[r2SCANh+SOC] ordered MgGe₂Te₀.₅SSe₁.₅ (Cm): calculated band gap = 0.9 eV
[DFT (r2SCAN)] Al2 Au1 Zr1 (P4/mmm): phonon-limited in-plane resistivity ρ_ab at room temperature = 16.25 μΩ·cm, phonon-induced electrical resistivity in the c direction at room temperature = 14.13 μΩ·cm, electron-phonon coupling constant λ = 0.351, conduction-electron mean free path at room temperature = 9.429 nm
[DFT-PBEsol] Co1 Mn2 Zn1 (P4mm), (100)-plane biaxial strain: -0.75% (remark: doubtful): lowest q = 0 optical phonon frequency ν_opt (minus sign if imaginary) = 166.4 cm-1
[DFT-PBEsol] Hf2 In1 S1 (R3m), using the Ti₂InS cell parameters: phonon-limited in-plane resistivity ρ_ab at room temperature = 20.41 μΩ·cm, phonon-induced electrical resistivity in the c direction at room temperature = 66.78 μΩ·cm, electron-phonon coupling constant λ = 0.388, conduction-electron mean free path at room temperature = 5.939 nm